Calculated properties

compound & space group & case & theory & remark & result \\
\hline
KZnP & - & (11-20) film, about 8 Å thick, with Na for the outermost K & N12 & - & theoretical minimum direct band gap 1.649 eV \\
AuCu$_{2}$Sn$_{3}$ & R$\bar{3}$c, no. 167 & neutral Cu monovacancy (VCu), 24-atom host supercell & DFT-r2SCAN & - & mean outward relaxation of the nearest neighbours around the defect -0.057 Å; largest host-atom relaxation distance 0.114 Å \\
(101) Mg$_{5}$Y surface & P4/mmm, no. 123 & thickness t = 16.7 Å & DFT-HSE06 & - & electron work function 3.6 eV \\
MgCe & Pm-3m & (110) surface, 8.0 Å film & DFT-r2SCAN & doubtful: the cell isn't fully relaxed & surface formation energy 0.7 J/m² \\
AlB$_{2}$P$_{2}$As & Cmc2$_{1}$, no. 36 & neutral B on the As site (BAs), 72-atom host supercell & DFT-r2SCAN & - & largest host-atom relaxation distance 0.395 Å \\
VCdI4 & - & sheet & WC & - & EA 4.2 eV \\
ordered In$_{0.25}$Al$_{0.75}$Sb$_{0.25}$As$_{0.75}$ & P1, no. 1 & - & DFT-HSE06 & - & formation enthalpy -0.5 eV per atom \\
HfCoNiGa & F-43m & (110) surface, 8.5 Å film & DFT-r2SCAN & doubtful & spin polarization ratio near the Fermi energy 8.22 % \\